Simulation summary

At the r²SCAN-D4//PBE0-D3(BJ) level, the gas-phase reaction SiH3(NsBu2) → SiH2 + HNsBu2 (remark: not checked against measurements; the saddle lies below the separated products) shows a one-step enthalpy of the transition state relative to the reactants at 298 K of 253.2 kJ mol⁻¹.
According to rev-vdW-DF2//PBE0-D3(BJ), the gas-phase reaction BH2N(C(CH3)(NCH3))(CH3) → CH3NC(CH3)NCH2 + BH3 (remark: the same calculation in ωB97M-V missed its lab check on main-group barriers; the saddle lies below the separated products) has an Eyring activation enthalpy at 298 K (single step) of 125.5 kJ mol⁻¹.
According to ωB97M(2)//PBE0-D3(BJ), the gas-phase reaction Pt(MeCp)(CH3)3 → Pt(CH3)2 + cyclo[C(CH3)CHCH(CH3)CHCH] (remark: the same calculation in ωB97M-V missed its lab check on main-group barriers) has an Eyring activation enthalpy at 298 K (single step) of 194.7 kJ mol⁻¹.
According to r²SCAN-D4//PBE0-D3(BJ), the gas-phase reaction CoHBr → Co + HBr (remark: not checked against measurements; the saddle lies below the separated products) has a one-step enthalpy of the transition state relative to the reactants at 298 K of 188.7 kJ mol⁻¹.
According to ωB97M-V//ωB97X-D3(BJ), the bimolecular gas-phase exchange SiCl4 + BH3 → SiHCl3 + BH2Cl (remark: not checked against measurements) has an activation enthalpy ΔH‡ at 298 K for the singlet pathway from isolated reactants of 58.9 kJ mol⁻¹.
At the ωB97M(2)//PBE0-D3(BJ) level, the gas-phase reaction As(NEt2)3 + NH3 → As(NH2)(NEt2)2 + HNEt2 (remark: not checked against measurements; the barrier from the reactants' complex may be much higher) shows an enthalpy of activation, ΔH‡, at T = 298 K for a single step, with separated reactants as the zero of enthalpy of 135.1 kJ mol⁻¹.
According to PBE0-D3(BJ)//ωB97X-D3(BJ), the gas-phase protolysis Co(CH2CHCH2)(CO)3 + HCl → CoCl(CO)3 + CH3CHCH2 (remark: the same calculation in ωB97M-V missed its lab check on activation energies; part of the path wasn't followed, so the barrier may be higher) has an activation enthalpy ΔH‡ at 298 K for the singlet pathway from isolated reactants of 52.9 kJ mol⁻¹.
At the r²SCAN-D4//ωB97X-D3(BJ) level, the gas-phase protolysis SiBr4 + N2H4 → SiBr3NHNH2 + HBr (remark: the same calculation in ωB97M-V missed its lab check on activation energies) shows an activation enthalpy ΔH‡ at 298 K for the singlet pathway from isolated reactants of 26.3 kJ mol⁻¹.
According to ωB97M-V//ωB97X-D3(BJ), the gas-phase reaction HfCp2Cl2 + Si(OH)(CH3)(OSiH3)2 → Hf(OSi(CH3)(OSiH3)2)CpCl2 + CpH (second reactant: a molecular model of a silanol beside a methyl; surface modeled: a low-k organosilicate) (remark: not checked against measurements) has an activation enthalpy ΔH‡ at 298 K for the singlet pathway from isolated reactants of 41.3 kJ mol⁻¹.
At the PBE0-D3(BJ) level, the gas-phase reaction Rh(iPr-amd)(chd) + NH3 → Rh(NH2)(chd) + HiPr-amd (chd: 1,3-cyclohexadiene, iPr-amd: N,N'-diisopropylacetamidinato) (remark: not checked against measurements; the saddle lies below the separated products; the barrier from the reactants' complex may be much higher) shows an enthalpy of activation, ΔH‡, at T = 298 K for a single step, with separated reactants as the zero of enthalpy of 1.7 kJ mol⁻¹ and an entropy of the transition state relative to the separated reactants at 298 K and 1 bar, single step of -172 J/(mol K).
At the PBE0-D3(BJ) level, the gas-phase reaction IrO2 → Ir + O2 (remark: the same calculation in ωB97M-V missed its lab check on main-group barriers) shows an Eyring activation enthalpy at 298 K (single step) of 438.5 kJ mol⁻¹ and an activation entropy at 298 K and 1 bar (one step) of 6 J/(mol K).
At the ωB97M-V//PBE0-D3(BJ) level, the gas-phase reaction Si(OiPr)4 + H2S → Si(OiPr)3(SH) + iPrOH (remark: not checked against measurements; the barrier from the reactants' complex may be much higher) shows an enthalpy of activation, ΔH‡, at T = 298 K for a single step, with separated reactants as the zero of enthalpy of 120.9 kJ mol⁻¹, a single-step Gibbs energy of the transition state relative to separated reactants at 298 K and 1 bar of 172 kJ mol⁻¹, a single-step Gibbs energy of the transition state relative to separated reactants at 500 K and 1 bar of 206 kJ mol⁻¹ and a single-step Gibbs energy of the transition state relative to separated reactants at 700 K and 1 bar of 239 kJ mol⁻¹.
According to CCSD(T)//ωB97M-V, the gas-phase reaction Pb(OEt)4 → Pb(OH)(OEt)3 + C2H4 (remark: not checked against measurements) has a one-step enthalpy of the transition state relative to the reactants at 298 K of 239.8 kJ mol⁻¹.
At the ωB97M-V//PBE0-D3(BJ) level, the gas-phase reaction Ge(OtBu)4 → Ge(OH)(OtBu)3 + Me2C=CH2 (remark: not checked against measurements) shows a one-step enthalpy of the transition state relative to the reactants at 298 K of 229.6 kJ mol⁻¹, a single-step barrier height in Gibbs free energy at 298 K and 1 bar of 223 kJ mol⁻¹, a single-step barrier height in Gibbs free energy at 500 K and 1 bar of 218 kJ mol⁻¹ and a single-step barrier height in Gibbs free energy at 700 K and 1 bar of 214 kJ mol⁻¹.
At the PBE0-D3(BJ)//ωB97X-D3(BJ) level, the gas-phase protolysis WF6 + (CH3)3CNH2 → W((CH3)3CNH)F5 + HF (remark: the same calculation in ωB97M-V missed its lab check on activation energies) shows an activation enthalpy ΔH‡ at 298 K for the singlet pathway from isolated reactants of 86.0 kJ mol⁻¹.
According to ωB97M-V//ωB97X-D3(BJ), the abstraction reaction MoI4 + H → MoI3 + HI in the gas phase (remark: this method missed its lab check on activation energies; a lower saddle may exist) has a H(TS) − H(separated reactants) at 298 K on the quartet path of -68.2 kJ mol⁻¹.
According to ωB97M-V//PBE0-D3(BJ), the gas-phase reaction Ge(hmds)2 + HF → GeF(hmds) + SiMe3(NHSiMe3) (hmds: bis(trimethylsilyl)amido) (remark: not checked against measurements; the reactants first form a complex; the barrier from the reactants' complex may be much higher) has an enthalpy of activation, ΔH‡, at T = 298 K for a single step, with separated reactants as the zero of enthalpy of -13.2 kJ mol⁻¹, a single-step Gibbs energy of the transition state relative to separated reactants at 298 K and 1 bar of 31 kJ mol⁻¹, a single-step Gibbs energy of the transition state relative to separated reactants at 500 K and 1 bar of 61 kJ mol⁻¹ and a single-step Gibbs energy of the transition state relative to separated reactants at 700 K and 1 bar of 92 kJ mol⁻¹.
According to PBE0-D3(BJ)//ωB97X-D3(BJ), the gas-phase reaction HfCpCl3 + SiH(OSiH3)3 → HfHCpCl2 + SiCl(OSiH3)3 (second reactant: a molecular model of a hydride; surface modeled: silica) (remark: not checked against measurements; the saddle lies below the separated products; another of the model's groups binds in the highest saddle, which may lie too low) has an activation enthalpy ΔH‡ at 298 K for the singlet pathway from isolated reactants of 60.2 kJ mol⁻¹.
At the PBE0-D3(BJ)//ωB97X-D3(BJ) level, the bimolecular gas-phase exchange SiCl(CH3)3 + Si2H6 → SiH(CH3)3 + SiH3SiH2Cl (remark: not checked against measurements) shows an activation enthalpy ΔH‡ at 298 K for the singlet pathway from isolated reactants of 173.5 kJ mol⁻¹.
At the PBE0-D3(BJ)//ωB97M-V level, the gas-phase reaction Se(NEt2)2 + NH3 → Se(NH2)(NEt2) + HNEt2 (remark: not checked against measurements; the barrier from the reactants' complex may be much higher) shows an enthalpy of activation, ΔH‡, at T = 298 K for a single step, with separated reactants as the zero of enthalpy of 122.4 kJ mol⁻¹.
According to r²SCAN-D4//PBE0-D3(BJ), the gas-phase reaction Cu(OEt) → CuH + MeCHO (remark: not checked against measurements) has a one-step enthalpy of the transition state relative to the reactants at 298 K of 97.4 kJ mol⁻¹.
According to PBE0-D3(BJ)//ωB97X-D3(BJ), the gas-phase reaction RuO4 + Si(OOH)(OSiH3)3 → RuO3(OOSi(OSiH3)3)(OH) (second reactant: a molecular model of a hydroperoxide; surface modeled: silica) (remark: not checked against measurements) has an activation enthalpy ΔH‡ at 298 K for the singlet pathway from isolated reactants of 85.0 kJ mol⁻¹.
At the PBE0-D3(BJ) level, the gas-phase reaction Al(OEt)3 → Al(OH)(OEt)2 + C2H4 (remark: not checked against measurements) shows a one-step enthalpy of the transition state relative to the reactants at 298 K of 262.0 kJ mol⁻¹ and an entropy of activation at 298 K and 1 bar (one step) of 15 J/(mol K).
According to ωB97M-V//ωB97X-D3(BJ), the gas-phase ligand exchange Ru(C2H5)Cp(CO)2 + SiH2Cl2 → RuCpCl(CO)2 + SiH2ClCH2CH3 (remark: not checked against measurements; part of the path wasn't followed, so the barrier may be higher) has an activation enthalpy ΔH‡ at 298 K for the singlet pathway from isolated reactants of 122.3 kJ mol⁻¹.